FrAlS₂ (space group C2/c)
functional: DFT-r2SCAN
volume: 33 Å³ per atom

Al₅PN₂Sb₂ (space group Imm2)
functional: PET-OMat-S (machine-learned potential)
bulk modulus: 85 GPa